When the band of the bend of GeH bonded to Ge and two Si (2 modes per cell) at the reacting site before the step GeH3* → GeH* + H2(g) (at two bonded surface atoms (Ge-GeH3 and Ge-H)) on Si(110) surface with all other sites capped by H (1.3 nm² cell) is calculated with rev-vdW-DF2, the intensity-weighted mean harmonic frequency is 557 cm⁻¹.
When the (Cu_i + C_Si) complex in alpha-quartz SiO2 (charge +2, C1 symmetry, local vibrational mode: the 2nd highest of 2) is calculated with r2SCAN (remark: its lab check passed, but had no case like this), the harmonic vibrational frequency is 1451 cm⁻¹ and the harmonic LVM frequency (defect carbon as ¹³C instead of ¹²C) is 1414 cm⁻¹.